DFT results

Calculations on the band of the C-C stretch of CH3 bonded to C (mixed with the rock of CH3 bonded to C; one mode per cell) at the reacting site after the step O-H* + Ru(EtCp)2 → O-Ru(EtCp)* + EtCpH on hydroxyl-terminated α-Al2O3(0001) (15.3 μ-OH/nm²) (cell area 1.4 nm²) with PBEsol (remark: the product may have lower forms) yield a bond length averaged over the stretching bonds of 1.521 Å.